Computed values

chlorine substituting for oxygen in amorphous InGaZnO$_4$ by HSE06 (relaxed in HSE06) (remark: a learned potential made the glass; not checked against measurements; some of its traps are shallow in r2SCAN, and may ionise in a larger cell) → standard deviation over sites of the transition level (+1/-1) 0.41 eV
interstitial H in amorphous In-Ga-Zn oxide (In:Ga:Zn = 1:3:6) by r2SCAN (remark: a learned potential made the glass; not checked against measurements; the RPA puts such levels lower in energy) → standard deviation over sites of the transition level (+1/-1, counting only the hydride at -1) 0.18 eV
oxygen vacancy in amorphous mixed In–Ga oxide, metal ratio In:Ga = 2:1 by HSE06 (relaxed in HSE06) (remark: a learned potential made the glass; not checked against measurements; the RPA puts such levels lower in energy; leaves out sites that trap nothing; some of its traps are shallow in r2SCAN, and may ionise in a larger cell) → standard deviation over sites of the transition level (+2/0) 0.32 eV, standard deviation over sites of the transition level (+2/0, after any downhill hop at each charge) 0.28 eV, standard deviation over sites of the transition level (+2/0, with both charges kept at one site) 0.35 eV